[r²SCAN] tetragonal BaMgPt2Ga (space group I-4m2): EFG tensor eigenvalue V_zz for Ba = 7.18 ×10²¹ V/m², η of the EFG at Ba = 0.00, magnitude of e²qQ/h at the Ba site = 41.0 MHz, position of the highest-frequency peak in the barium NQR spectrum = 20.5 MHz, EFG tensor eigenvalue V_zz for Mg = 0.60 ×10²¹ V/m², η of the EFG at Mg = 0.00
[r²SCAN] cubic ScCo2Al (space group Fm-3m): Sc 3d electron count per atom (filled states) = 2.1, occupied Sc 3d band center relative to the Fermi level = -2.07 eV, Co 3d electron count per atom (filled states) = 8.0, occupied Co 3d band center relative to the Fermi level = -1.49 eV, Al 3p electron count per atom (filled states) = 2.5, occupied Al 3p band center relative to the Fermi level = -2.86 eV
[r²SCAN] orthorhombic CaLa2Ni (space group Cmcm): product of resistivity and electron mean free path along the least favourable axis = 36.6 ×10⁻¹⁶ Ω m²
[r²SCAN] monoclinic Sc8C5 (space group C2/m): heat of formation = -0.55 eV per atom
[r²SCAN+rVV10] BaAu2GeTe2Se2 (space group C2): average volume of barium atoms by Bader partitioning = 29.4 Å^3, average volume of gold atoms by Bader partitioning = 27.8 Å^3, average volume of germanium atoms by Bader partitioning = 17.5 Å^3, average volume of tellurium atoms by Bader partitioning = 37.4 Å^3, average volume of selenium atoms by Bader partitioning = 32.0 Å^3
[r²SCAN] orthorhombic ordered PtIn0.5Ga0.5 (space group Pmmn): ratio of absorption cross-section to particle volume for a small sphere suspended in water at wavelengths of 400 to 700 nm = 16 μm²/μm³, ratio of absorption cross-section to particle volume for a small sphere suspended in water at wavelengths of 700 to 1350 nm = 7.1 μm²/μm³
[HSE] monoclinic CuNi2F6 (space group C2/m): calculated band gap E_g = 4.01 eV
[r²SCAN] LiTlZnSe2 (space group C2/m): energy offset between the first and second valence bands = 0.31 eV
[r²SCAN+rVV10] monoclinic SrSn2Br6·5H2O (space group C2/c): 44 component of the elastic stiffness tensor in Voigt notation = 7.5 GPa, 55 component of the elastic stiffness tensor in Voigt notation = 6.9 GPa, 66 component of the elastic stiffness tensor in Voigt notation = 7.8 GPa, 15 component of the elastic stiffness tensor in Voigt notation = 2.0 GPa, 25 component of the elastic stiffness tensor in Voigt notation = 1.2 GPa, 35 component of the elastic stiffness tensor in Voigt notation = -3.1 GPa
[r²SCAN] HfAuB (space group Cmcm): N(E_F) with SOC = 0.22 per eV per atom
[r²SCAN] orthorhombic Mn5Al2B2 (space group Cmce): average QTAIM charge of Mn = 0.13 e, average QTAIM charge of Al = 0.58 e, average QTAIM charge of B = -0.91 e
[r²SCAN] Gd2Ta2O7Cl2 (space group C2/m): average QTAIM charge of Gd = 2.19 e, average QTAIM charge of Ta = 3.03 e, average QTAIM charge of O = -1.28 e, average QTAIM charge of Cl = -0.74 e